First-principles data

CH2CHC* on Si/Ti-terminated Ti5Si3(0001) by rev-vdW-DF2 (remark: this method missed its lab check; the program warned about an electronic state) => formation energy relative to CH4(g) and H2(g) 2.04 eV
SiH3SiH2SiH2 on silicon-terminated tetragonal WSi2(112) with a pre-existing CH3 coverage of 4.8 per nm², surface cell area 1.24 nm² by r²SCAN+rVV10//rev-vdW-DF2 (remark: the same calculation in rev-vdW-DF2 missed its lab check on clean surfaces) => formation energy relative to SiH4(g) and H2(g) 0.14 eV, change in adsorbate binding energy from the clean surface (positive = weakened, negative = strengthened) 1.24 eV
Ge on Hf's site near the interface of monoclinic HfO2(001) on amorphous SiO2, 0.5 Å into the monoclinic HfO2 from interface 2, at a site bonded to 7 O, Fermi level at the VBM of monoclinic HfO2, against Ge and hcp Hf by r²SCAN (remark: one site in one model; includes a wider rearrangement of the stack; not checked against measurements) => E_form(q = +1) 6.20 eV
HCOO adsorbed on a (111) rhodium surface already carrying 1.3 acetylacetonate groups per square nanometer, 1.57 nm² cell, acac: acetylacetonate by r²SCAN+rVV10//rev-vdW-DF2 (remark: the same calculation in rev-vdW-DF2 missed its lab check on clean surfaces; the slab's lower magnetic state isn't used) => ΔEf (vs. H2O(g), CH4(g), H2(g)) 1.02 eV
adsorbed SiH2I on the mixed Co/Si-terminated (100) surface of CoSi with an ethylcyclopentadienyl (EtCp) precoverage of 1.9 per nm², surface cell area 1.56 nm² by rev-vdW-DF2 (remark: this method missed its lab check on clean surfaces) => ΔEf (vs. SiH4(g), HI(g), H2(g)) -2.80 eV
interstitial hydrogen near the interface of SiO2 with Si0.5Ge0.5(001) pseudomorphically strained to Si, 1.1 Å into the amorphous SiO2 from interface 2, bonded to 2 Si at charge +1, bonded to 1 Si at charge -1, Fermi level at the VBM of Si0.5Ge0.5, against H2 molecules by HSE (remark: one site in one model; its rebonding leaves an atom further out short of a bond; not checked against measurements) => E_form(q = 0) 1.17 eV
Al(CH3)3I on the Al/Cu-terminated η2-CuAl(001) surface, with a the longest and b the shortest cell axis by optB88-vdW//rev-vdW-DF2 (remark: the same calculation in rev-vdW-DF2 missed its lab check) => formation energy taking Al(s), CH4(g), HI(g) and H2(g) as the reference states -1.06 eV
near-interfacial V_N in an amorphous Al2O3/Si3N4 bilayer, both layers amorphous, in a-Si3N4 1.2 Å from interface 2, at a site bound to 3 Si, Fermi energy at the a-Si3N4 valence-band edge, against the isolated N2 molecule by HISS (remark: one site in one model; the defect moves or rebonds away from this site; not checked against measurements) => E_form(q = +1) 2.34 eV, E_form(q = 0) 5.34 eV
SiH2Cl on the Si-terminated IrSi(011) surface (axes b < a < c) with a precoverage of 5.1 F per nm², surface cell area 1.57 nm² by optB88-vdW//rev-vdW-DF2 (remark: the same calculation in rev-vdW-DF2 missed its lab check on clean surfaces) => ΔEf (vs. SiH4(g), HCl(g), H2(g)) -2.03 eV, change in adsorbate binding energy from the clean surface (positive = weakened, negative = strengthened) 0.29 eV
near-interfacial oxygen vacancy in the HfO2/GaN(0001) system, interface 1, GaN (0001) (Ga face)/amorphous HfO2, d = 3.0 Å into the HfO2, site bonded to 3 Hf atoms, Fermi level at the VBM of GaN, against O2 molecules by HSE (remark: one site in one model; the defect moves or rebonds away from this site; a lower structure may be missing; not checked against measurements) => E_form(q = +2) -2.00 eV
COOH adsorbed on Mo(321) precovered with 5.4 I per nm², 1.11 nm² cell by RPBE//rev-vdW-DF2 (remark: the same calculation in rev-vdW-DF2 missed its lab check on clean surfaces) => ΔEf (vs. H2O(g), CH4(g), H2(g)) 2.60 eV, change in adsorbate binding energy from the clean surface (positive = weakened, negative = strengthened) 1.38 eV
Ni(dmap) adsorbed on Al-terminated NiAl(100), dmap: 1-dimethylamino-2-propoxide by r²SCAN+rVV10//rev-vdW-DF2 (remark: the same calculation in rev-vdW-DF2 missed its lab check) => formation energy (reference states: Ni(s), CH4(g), H2O(g), NH3(g), H2(g)) 1.95 eV
an As vacancy near the interface of pseudomorphic In0.5Ga0.5P on GaAs(001), 2.1 Å into the GaAs from interface 1, at a site bonded to 4 Ga, Fermi level at the VBM of GaAs, against grey As by HSE (remark: one site in one model; not checked against measurements) => E_form(q = +3) 3.19 eV, E_form(q = +2) 3.26 eV, E_form(q = +1) 3.02 eV, E_form(q = 0) 3.78 eV, E_form(q = -1) 4.47 eV
germanium vacancy close to the interface between SiO2 and Si0.75Ge0.25(110) strained to the Si lattice constant, 2.6 Å into the Si0.75Ge0.25 from interface 2, at a site bonded to 4 Si, Fermi level at the VBM of Si0.75Ge0.25, against Ge by HISS (remark: one site in one model; not checked against measurements) => E_form(q = -1) 4.85 eV, E_form(q = -2) 6.09 eV
O_i defect in amorphous In-Ga-Zn oxide, cation ratio In:Ga:Zn = 1:3:6, where, in charge state 0, a peroxide bond joins an O with 1.96 and 1.98 Å bonds to Zn and an O with 2.01 and 2.07 Å bonds to Zn, EF at the conduction band bottom, referenced to half the energy of O2 by DD-PBE0 (remark: a learned potential made the glass; not checked against measurements, and a related check on crystals missed; a single hole may be bound too weakly; one site in one model) => E_form, charge state -1 -0.36 eV
Si-terminated Mo3Si(110) with 17.7 Si per nm² preadsorbed plus adsorbed atomic Mo, surface cell area 1.35 nm² by rev-vdW-DF2 (remark: this method missed its lab check on clean surfaces; the surface itself rearranges; an adsorbed state may be short-lived; the search may have missed a lower arrangement of the layer) => E_form relative to bulk Mo 0.54 eV, change in adsorbate binding energy from the clean surface (positive = weakened, negative = strengthened) -0.65 eV
CH3CH(CH3)NCCH3 adsorbed on Co/Si-terminated CoSi2(110) by optB88-vdW//rev-vdW-DF2 (remark: the same calculation in rev-vdW-DF2 missed its lab check) => ΔEf (vs. CH4(g), NH3(g), H2(g)) 2.86 eV
near-interfacial V_Si center in a HfSiO4-on-Si(001) stack, 1.8 Å into the Si from interface 1, upper (001) face of Si against HfSiO4, site bonded to 4 Si, EF at the Si VBM, vs. Si by HISS (remark: one site in one model; the defect moves or rebonds away from this site; includes a wider rearrangement of the stack; not checked against measurements) => E_form(q = 0) 3.21 eV
V_O+H complex in a-InWO with In:W = 14:1, mean across sites, EF at CBM, reservoirs ½O2 and ½H2 by HSE (remark: a learned potential made the glass; not checked against measurements; single trapped electrons weren't searched, and may be lower in hybrids; some of its traps are shallow in r2SCAN, and may ionise in a larger cell; at some sites another trap is over 1 eV lower) => E_form, charge state -1 4.98 eV
CH2CHC surface species on a Ni2Al3(10-11) slab with aluminum termination by optB88-vdW//rev-vdW-DF2 (remark: the same calculation in rev-vdW-DF2 missed its lab check) => formation energy relative to CH4(g) and H2(g) 2.57 eV
MoP(PF3)2 adsorbed on the Mo/N-terminated (001) surface of β-Mo2N by optB88-vdW//rev-vdW-DF2 (remark: the same calculation in rev-vdW-DF2 missed its lab check) => formation energy taking Mo(s), HF(g), PH3(g) and H2(g) as the reference states -6.93 eV
F_i in a-In-Ga-O (In:Ga = 1:2), site where it relaxes to a fluoride ion in the -1 charge state, d(F–Ga) = 1.98 Å, d(F–In) = 2.17, 2.29 Å, EF = EC, μ_F = ½E(F2) by DD-PBE0 (remark: a learned potential made the glass; not checked against measurements; one site in one model; includes a lasting rearrangement of the glass) => E_form, charge state -1 -3.49 eV
O_i near the a-HfO2/a-InGaZnO4 interface, 3.2 Å into the amorphous HfO2 from interface 2, bonded to 1 Hf + 1 O at charge +2, bonded to 1 Ga + 2 In + 1 Zn at charge -2, Fermi level at the VBM of amorphous InGaZnO4, against O2 molecules by HISS (remark: one site in one model; not converged with the cell's size; its depth differs with its charge; not checked against measurements) => E_form(q = +2) -2.41 eV
F_i near the a-Al2O3/a-InGaZn4O7 interface, 3.7 Å into the amorphous Al2O3 from interface 1, bonded to 1 Al at charge +1, bonded to 2 Al at charge -1, Fermi level at the VBM of amorphous InGaZn4O7, against F2 molecules by r²SCAN (remark: one site in one model; not checked against measurements) => E_form(q = -1) -1.40 eV